Task: estimate the HSE06+D3 result for aluminum monosulfide (R3m) (temperature: 300).
Answer: largest eigenvalue of the κl tensor at 300 K (HSE06 + BTE) 56.46 W m-1 K-1, mean lattice contribution to the thermal conductivity at 300 K with all elements monoisotopic (Boltzmann equation, HSE06) 39.81 W m-1 K-1, 4ph share of the total scattering rate of heat-carrying phonons at 300 K (HSE06 phonon BTE) 10.2 %, phonon mean free path at which the normalized cumulative κL reaches 0.5 (BTE with HSE06, T = 300 K) 104.6 nm, a-axis lattice thermal conductivity at 300 K (BTE, HSE06) 56.46 W m-1 K-1 and κ_lat along the b axis at 300 K from the phonon Boltzmann equation in HSE06 56.46 W m-1 K-1

Q: What does HSE give for zinc orthovanadate (Cmce) (temperature: 300)?
A: The largest eigenvalue of the κl tensor at 300 K (HSE06 + BTE) is 2.82 W m-1 K-1, the mean lattice contribution to the thermal conductivity at 300 K with all elements monoisotopic (Boltzmann equation, HSE06) is 2.42 W m-1 K-1, the 4ph share of the total scattering rate of heat-carrying phonons at 300 K (HSE06 phonon BTE) is 11.7 %, the phonon mean free path at which the normalized cumulative κL reaches 0.5 (BTE with HSE06, T = 300 K) is 19.5 nm, the a-axis lattice thermal conductivity at 300 K (BTE, HSE06) is 2.07 W m-1 K-1 and the κ_lat along the b axis at 300 K from the phonon Boltzmann equation in HSE06 is 2.34 W m-1 K-1.

Q: What does HSE give for calcium ferrite-type CaAl2O4 (Pnma)?
A: The largest eigenvalue of the κl tensor at 300 K (HSE06 + BTE) is 21.48 W m-1 K-1 and the increase in lattice thermal conductivity on isotopic purification at 300 K (HSE06) is 1.08 %.

Task: estimate the HSE result for Sn2ThO6 (C2/m).
Answer: largest eigenvalue of the κl tensor at 300 K (HSE06 + BTE) 11.27 W m-1 K-1

Q: What does HSE give for Ga3O3N (R-3m)?
A: The largest eigenvalue of the κl tensor at 300 K (HSE06 + BTE) is 14.77 W m-1 K-1.

Task: estimate the HSE result for AlLa3O6 (Cmc2_1) (temperature: 300).
Answer: largest eigenvalue of the κl tensor at 300 K (HSE06 + BTE) 3.72 W m-1 K-1, mean lattice contribution to the thermal conductivity at 300 K with all elements monoisotopic (Boltzmann equation, HSE06) 2.67 W m-1 K-1, 4ph share of the total scattering rate of heat-carrying phonons at 300 K (HSE06 phonon BTE) 8.2 %, phonon mean free path at which the normalized cumulative κL reaches 0.5 (BTE with HSE06, T = 300 K) 32.2 nm, a-axis lattice thermal conductivity at 300 K (BTE, HSE06) 2.47 W m-1 K-1 and κ_lat along the b axis at 300 K from the phonon Boltzmann equation in HSE06 1.81 W m-1 K-1

Task: estimate the HSE result for Cu2VO3(AsO4) (Cc) (temperature: 300) (remark: without scattering by spins).
Answer: largest eigenvalue of the κl tensor at 300 K (HSE06 + BTE) 2.52 W m-1 K-1, mean lattice contribution to the thermal conductivity at 300 K with all elements monoisotopic (Boltzmann equation, HSE06) 1.89 W m-1 K-1, a-axis lattice thermal conductivity at 300 K (BTE, HSE06) 1.43 W m-1 K-1, κ_lat along the b axis at 300 K from the phonon Boltzmann equation in HSE06 1.98 W m-1 K-1 and κL,c (300 K, BTE, HSE06) 1.73 W m-1 K-1

Q: What does HSE give for HfSiO4 (I41/amd)?
A: The largest eigenvalue of the κl tensor at 300 K (HSE06 + BTE) is 22.21 W m-1 K-1.

Task: estimate the HSE result for CaY2BeO5 (Pna21).
Answer: largest eigenvalue of the κl tensor at 300 K (HSE06 + BTE) 2.31 W m-1 K-1

Task: estimate the HSE result for MgGa2GeN4 (I-42m).
Answer: largest eigenvalue of the κl tensor at 300 K (HSE06 + BTE) 91.94 W m-1 K-1

Task: estimate the HSE result for AuInO2 (P63/mmc).
Answer: largest eigenvalue of the κl tensor at 300 K (HSE06 + BTE) 41.82 W m-1 K-1

Task: estimate the HSE result for Ag2Ba4O7 (P2_1/c) (temperature: 300).
Answer: largest eigenvalue of the κl tensor at 300 K (HSE06 + BTE) 1.77 W m-1 K-1, mean lattice contribution to the thermal conductivity at 300 K with all elements monoisotopic (Boltzmann equation, HSE06) 1.49 W m-1 K-1, 4ph share of the total scattering rate of heat-carrying phonons at 300 K (HSE06 phonon BTE) 15.3 %, phonon mean free path at which the normalized cumulative κL reaches 0.5 (BTE with HSE06, T = 300 K) 15.9 nm, a-axis lattice thermal conductivity at 300 K (BTE, HSE06) 1.71 W m-1 K-1 and κ_lat along the b axis at 300 K from the phonon Boltzmann equation in HSE06 1.35 W m-1 K-1